Computed values

| formula | space group | theory | result |
|---|---|---|---|
| CsCuSnS3 | P2_1/m | r²SCAN+rVV10 | atomic volume 27.8 Å^3/atom |
| (111)-oriented Y2Mn3Al9 surface | Cmcm | r2SCAN meta-GGA | surface energy σ 1.53 J m-2 |